First-principles data

[r2SCAN-D4//PBE0-D3(BJ)] gas-phase reaction Al(CH3)ClF → AlF + CH3Cl (remark: not checked against measurements): ΔH_298K of reaction = 308.2 kJ/mol
[r2SCAN-D4//PBE0-D3(BJ)] gas-phase reaction MoCp(CO)2(NO) → MoCp(CO)2 + NO (remark: not checked against measurements; a ground state's spin is unsure): ΔH_298K of reaction = 370.4 kJ/mol
[r2SCAN+rVV10//PBE0-D3(BJ)] the gas-phase reaction TaI4 → TaI3 + I (remark: not checked against measurements): ΔH_298K of reaction = 305.3 kJ/mol
[ωB97M-V//ωB97X-D3(BJ)] insertion Zn(CH3)2(g) + SiCl2(g) → Zn(SiCl2CH3)(CH3)(g): 298 K reaction enthalpy = -177.0 kJ/mol, ΔG_rxn (100 °C, 1 bar) = -120.6 kJ/mol, ΔG_rxn (200 °C, 1 bar) = -104.9 kJ/mol, ΔG_rxn (300 °C, 1 bar) = -89.3 kJ/mol, ΔG_rxn (400 °C, 1 bar) = -73.7 kJ/mol
[ωB97M-V//ωB97X-D3(BJ)] vapor-phase conversion of PtCl2(CO)2 and SiCl3 into PtCl(CO)2 and SiCl4 by an abstraction mechanism (remark: this method missed its lab check on transition metals' reaction enthalpies; strong spin-orbit coupling is left out): 298 K reaction enthalpy = -144.3 kJ/mol, ΔG_rxn (100 °C, 1 bar) = -145.4 kJ/mol, ΔG_rxn (200 °C, 1 bar) = -145.6 kJ/mol, ΔG_rxn (300 °C, 1 bar) = -145.8 kJ/mol, ΔG_rxn (400 °C, 1 bar) = -146.0 kJ/mol
[ωB97M(2)//PBE0-D3(BJ)] the gas-phase reaction Hhfac → CF3C(OH)CHCO + CF3, Hhfac: hexafluoroacetylacetone (enol), hfac: hexafluoroacetylacetonate (remark: not checked against measurements): ΔH_298K of reaction = 381.0 kJ/mol
[ωB97M-V//ωB97X-D3(BJ)] the gas-phase oxidative addition Ir(EtCp) + H2 → IrH2(EtCp) (remark: this method missed its lab check on transition metals' reaction enthalpies; strong spin-orbit coupling is left out): 298 K reaction enthalpy = -263.4 kJ/mol, ΔG_rxn (100 °C, 1 bar) = -212.7 kJ/mol, ΔG_rxn (200 °C, 1 bar) = -198.9 kJ/mol, ΔG_rxn (300 °C, 1 bar) = -184.9 kJ/mol, ΔG_rxn (400 °C, 1 bar) = -170.9 kJ/mol
[r2SCAN-D4//ωB97X-D3(BJ)] protolytic elimination of HCl from WCl6 + CH3OH to form W(CH3O)Cl5 in the gas phase (remark: the same calculation in ωB97M-V missed its lab check on transition metals' reaction enthalpies): 298 K reaction enthalpy = -59.7 kJ/mol
[CCSD(T)//PBE0-D3(BJ)] gas-phase reaction VF4 + H2O → VF3(OH) + HF (remark: not checked against measurements): ΔH_298K for the reaction = 13.9 kJ/mol
[ωB97M-V//ωB97X-D3(BJ)] protolytic elimination of HF from WOF4 + HCl to form WOClF3 in the gas phase (remark: this method missed its lab check on transition metals' reaction enthalpies): 298 K reaction enthalpy = 29.2 kJ/mol, ΔG_rxn (100 °C, 1 bar) = 25.8 kJ/mol, ΔG_rxn (200 °C, 1 bar) = 24.9 kJ/mol, ΔG_rxn (300 °C, 1 bar) = 23.9 kJ/mol, ΔG_rxn (400 °C, 1 bar) = 23.0 kJ/mol
[r2SCAN-D4//ωB97X-D3(BJ)] gas-phase silylation Mo((CH3)3CN)2(N(CH3)2)2 + SiH4 → Mo((CH3)3CN)2(N(CH3)2)(SiH3) + HN(CH3)2 (remark: not checked against measurements): 298 K reaction enthalpy = 35.7 kJ/mol
[CCSD(T)//PBE0-D3(BJ)] gas-phase reaction TiCp(NMe2)3 + H2O → TiCp(NMe2)2(OH) + HNMe2 (remark: not checked against measurements): ΔH_298K for the reaction = -42.5 kJ/mol
[ωB97M-V//ωB97X-D3(BJ)] vapor-phase ligand metathesis of MoOF4 with SiH2Cl2 giving MoOClF3 and SiH2ClF (remark: not checked against measurements): 298 K reaction enthalpy = -22.4 kJ/mol, ΔG_rxn (100 °C, 1 bar) = -28.4 kJ/mol, ΔG_rxn (200 °C, 1 bar) = -30.0 kJ/mol, ΔG_rxn (300 °C, 1 bar) = -31.5 kJ/mol, ΔG_rxn (400 °C, 1 bar) = -33.0 kJ/mol
[PBE0-D3(BJ)] gas-phase reaction cyclo[CHCHCHCHCHCHCHCH] → cyclo[CCHCHCCHCHCHCH] + H2 (remark: not checked against measurements): ΔH_298K of reaction = 291.8 kJ/mol, ΔrS(298 K, 1 bar) = 136 J/(mol K)
[r2SCAN-D4//ωB97X-D3(BJ)] gas-phase protolysis IrCp(CO)2 + HCOOH → Ir(HCOO)(CO)2 + CpH (remark: the same calculation in ωB97M-V missed its lab check on transition metals' reaction enthalpies): 298 K reaction enthalpy = 52.7 kJ/mol
[r2SCAN-D4//ωB97X-D3(BJ)] the gas-phase ligand exchange TaI5 + Al(C2H5)3 → Ta(C2H5)I4 + Al(C2H5)2I (remark: not checked against measurements): 298 K reaction enthalpy = -48.9 kJ/mol